r2SCAN on r2SCAN+rVV10 geometries run on Ru(0001) (clean surface), C atom (bonded to O and W; one of 3 alike) of intact adsorbed W(CO)6, at a coverage of 0.99/nm² (remark: at best metastable, as a reacted form is lower) finished: net Bader charge of the carbon atom in the ground state = 0.87 e, q_Bader(C) with the core hole (hole charge included) = 0.19 e, number of electrons gained by the adsorbate on core-hole formation from Bader analysis, which overestimates the charge transfer = 0.93, range (max − min) of C 1s shifts over like atoms in the initial-state approximation = 0.17 eV